DFT results

- amorphous multicomponent oxide with In, Ga and Zn cations in a mole ratio of 5:1:6, hydroxyl's O at an O vacancy holding two H (charge +2): HSE06 on r2SCAN geometries (remark: such values missed their lab check; a learned potential made the glass; some sites include a lasting rearrangement of the glass) mean abs(C_Q) of ¹⁷O over 7 sites 4.44 MHz, minimum magnitude of the ¹⁷O quadrupolar coupling constant C_Q over 7 sites 2.72 MHz, largest absolute ¹⁷O quadrupole coupling constant C_Q among 7 sites 6.26 MHz, 1σ dispersion in the magnitude of C_Q (e²qQ/h) for ¹⁷O over 7 sites 1.39 MHz
- amorphous multicomponent oxide with In, Ga and Zn cations in a mole ratio of 2:3:1, hydroxyl's O at interstitial H (charge +1): HSE06 on r2SCAN geometries (remark: such values missed their lab check; a learned potential made the glass; some sites aren't minima in HSE06; some sites include a lasting rearrangement of the glass) magnitude of the ¹⁷O quadrupole coupling constant C_Q (e²qQ/h), mean of 6 sites bonded to 3 In 5.12 MHz, unsigned ¹⁷O QCC (C_Q), avg. of the 9 O(1 In, 1 Ga) sites 6.48 MHz, unsigned ¹⁷O QCC (C_Q), avg. of the 3 O(1 In, 2 Ga) sites 4.76 MHz, ⟨abs(C_Q)⟩ of ¹⁷O over 4 sites bonded to 1 In, 1 Ga and 1 Zn 5.34 MHz
- low-density a-InGaZnO₄ (ρ = 4.75 g/cm³), O atom (of those within 4 Å) whose 1s level changes most at an O vacancy (charge 0): r2SCAN meta-GGA (remark: such values missed their lab check; a learned potential made the glass; some sites aren't minima in HSE06; some sites include a lasting rearrangement of the glass) mean abs(C_Q) of ¹⁷O over 32 sites 4.60 MHz, minimum magnitude of the ¹⁷O quadrupolar coupling constant C_Q over 32 sites 2.64 MHz, largest absolute ¹⁷O quadrupole coupling constant C_Q among 32 sites 6.23 MHz, 1σ dispersion in the magnitude of C_Q (e²qQ/h) for ¹⁷O over 32 sites 0.97 MHz
- amorphous multicomponent oxide with In, Ga and Zn cations in a mole ratio of 2:1:1, hydroxyl's O at interstitial H (charge +1): LAK on r2SCAN geometries (remark: such values missed their lab check; a learned potential made the glass; some sites aren't minima in HSE06; some sites include a lasting rearrangement of the glass) unsigned ¹⁷O QCC (C_Q), avg. of the 3 O(1 In, 2 Zn) sites 4.84 MHz
- amorphous multicomponent oxide with In, Ga and Zn cations in a mole ratio of 3:1:2, hydroxyl's O at interstitial H (charge -1; with two electrons trapped on metals): HSE06 on r2SCAN geometries (remark: such values missed their lab check; a learned potential made the glass; most sites may ionize in a larger cell; some sites aren't minima in HSE06; some sites include a lasting rearrangement of the glass; most sites are probably less stable than at charge +1) ⟨abs(C_Q)⟩ of ¹⁷O over 3 sites bonded to 1 In, 1 Ga and 1 Zn 5.14 MHz, unsigned ¹⁷O QCC (C_Q), avg. of the 3 O(1 In, 2 Zn) sites 5.33 MHz
- amorphous multicomponent oxide with In, Ga and Zn cations in a mole ratio of 4:2:3, O atom (of those within 4 Å) whose 1s level changes most at an O vacancy (charge 0): HSE06 on r2SCAN geometries (remark: such values missed their lab check; a learned potential made the glass; some sites may ionize in a larger cell; some sites include a lasting rearrangement of the glass) mean abs(C_Q) of ¹⁷O over 23 sites 3.43 MHz, minimum magnitude of the ¹⁷O quadrupolar coupling constant C_Q over 23 sites 1.83 MHz, largest absolute ¹⁷O quadrupole coupling constant C_Q among 23 sites 5.39 MHz, 1σ dispersion in the magnitude of C_Q (e²qQ/h) for ¹⁷O over 23 sites 1.13 MHz, ⟨abs(C_Q)⟩ of ¹⁷O over 3 sites bonded to 2 In, 1 Ga and 1 Zn 2.19 MHz, unsigned ¹⁷O QCC (C_Q), avg. of the 4 O(3 In, 1 Zn) sites 2.64 MHz
- amorphous In-Ga-Zn oxide (In:Ga:Zn = 1:1:4), hydroxyl's O at interstitial H (charge -1; with two electrons trapped on metals): HSE06 on r2SCAN geometries (remark: such values missed their lab check; a learned potential made the glass; most sites may ionize in a larger cell; some sites aren't minima in HSE06; some sites include a lasting rearrangement of the glass; most sites are probably less stable than at charge +1) unsigned ¹⁷O QCC (C_Q), avg. of the 4 O(1 In, 2 Zn) sites 5.35 MHz, magnitude of the ¹⁷O quadrupole coupling constant C_Q (e²qQ/h), mean of 7 sites bonded to 3 Zn 4.93 MHz
- amorphous oxide of In and Zn in the atomic ratio 1:2, O atom (of those within 4 Å) whose 1s level changes most at an O vacancy holding one H (charge -1; with two electrons trapped on metals): LAK on r2SCAN geometries (remark: such values missed their lab check; a learned potential made the glass; most sites may ionize in a larger cell; some sites include a lasting rearrangement of the glass; most sites are probably less stable than at charge +1) mean abs(C_Q) of ¹⁷O over 24 sites 2.89 MHz, minimum magnitude of the ¹⁷O quadrupolar coupling constant C_Q over 24 sites 1.38 MHz, largest absolute ¹⁷O quadrupole coupling constant C_Q among 24 sites 5.01 MHz, 1σ dispersion in the magnitude of C_Q (e²qQ/h) for ¹⁷O over 24 sites 1.09 MHz, unsigned ¹⁷O QCC (C_Q), avg. of the 3 O(2 In, 1 Zn) sites 4.41 MHz, unsigned ¹⁷O QCC (C_Q), avg. of the 7 O(2 In, 2 Zn) sites 2.43 MHz
- amorphous multicomponent oxide with In, Ga and Zn cations in a mole ratio of 4:1:1, O atom (of those within 4 Å) whose 1s level changes most at interstitial H (charge -1): r2SCAN meta-GGA (remark: such values missed their lab check; a learned potential made the glass; some sites aren't minima in HSE06; some sites include a lasting rearrangement of the glass; most sites probably have a lower form) unsigned ¹⁷O QCC (C_Q), avg. of the 4 O(2 In, 1 Zn) sites 3.63 MHz, magnitude of the ¹⁷O quadrupole coupling constant C_Q (e²qQ/h), mean of 3 sites bonded to 3 In 5.32 MHz, magnitude of the ¹⁷O quadrupole coupling constant C_Q (e²qQ/h), mean of 4 sites bonded to 4 In 2.43 MHz, unsigned ¹⁷O QCC (C_Q), avg. of the 3 O(1 In, 2 Ga) sites 5.70 MHz
- amorphous multicomponent oxide with In, Ga and Zn cations in a mole ratio of 2:1:2, O atom (of those within 4 Å) whose 1s level changes most at an O vacancy holding one H (charge -1; with two electrons trapped on metals): r2SCAN meta-GGA (remark: such values missed their lab check; a learned potential made the glass; most sites may ionize in a larger cell; some sites aren't minima in HSE06; some sites include a lasting rearrangement of the glass; most sites are probably less stable than at charge +1) unsigned ¹⁷O QCC (C_Q), avg. of the 3 O(1 In, 2 Zn) sites 3.51 MHz, unsigned ¹⁷O QCC (C_Q), avg. of the 3 O(1 In, 3 Zn) sites 3.00 MHz
- amorphous oxide of In and Zn in the atomic ratio 1:5, O atom (of those within 4 Å) whose 1s level changes most at an O vacancy holding one H (charge -1; with two electrons trapped on metals): LAK on r2SCAN geometries (remark: such values missed their lab check; a learned potential made the glass; most sites may ionize in a larger cell; some sites include a lasting rearrangement of the glass; most sites are probably less stable than at charge +1) magnitude of the ¹⁷O quadrupole coupling constant C_Q (e²qQ/h), mean of 6 sites bonded to 4 Zn 2.59 MHz
- amorphous In-Ga-Zn oxide (In:Ga:Zn = 3:2:1), O atom (of those within 4 Å) whose 1s level changes most at interstitial H (charge -1): LAK on r2SCAN geometries (remark: such values missed their lab check; a learned potential made the glass; some sites aren't minima in HSE06; some sites include a lasting rearrangement of the glass; most sites probably have a lower form) unsigned ¹⁷O QCC (C_Q), avg. of the 6 O(3 In, 1 Zn) sites 2.05 MHz
- amorphous In-Ga oxide (In:Ga = 1:5), hydroxyl's O at an O vacancy holding two H (charge +2): HSE06 on r2SCAN geometries (remark: such values missed their lab check; a learned potential made the glass; some sites include a lasting rearrangement of the glass) mean abs(C_Q) of ¹⁷O over 9 sites 5.99 MHz, minimum magnitude of the ¹⁷O quadrupolar coupling constant C_Q over 9 sites 4.04 MHz, largest absolute ¹⁷O quadrupole coupling constant C_Q among 9 sites 7.43 MHz, 1σ dispersion in the magnitude of C_Q (e²qQ/h) for ¹⁷O over 9 sites 1.13 MHz